Simulation summary

r2SCAN+rVV10 predicts that the reaction BCl3 → BCl2* + Cl* (opening one of the surface's Si-O bonds) on dried amorphous SiO2, with strained, exposed Si and 1.4 free OH per nm² (1.45 nm² cell) (remark: one patch of a glass that a learned potential made; the slab has a lower form) has a B-O distance of the bond formed in the reaction, in the product geometry of 1.35 Å and a Cl-Si distance of the bond formed in the reaction, in the product geometry of 2.05 Å. r2SCAN+rVV10 predicts that the reaction O-H* + BCl3 → O-BCl2* + HCl on amorphous Al2O3 with 7.2 OH per nm² (1.11 nm² cell) (remark: one patch of a glass that a learned potential made; other bonds change too; the slab has a lower form) has a B-O distance of the bond formed in the reaction, in the product geometry of 1.30 Å.